Computed values

Within r²SCAN+D3(BJ), a nanosheet of Hf2 Se6 Ti1 (C2/m) (1 layer) is found to have a CBM depth below vacuum of 5.32 eV.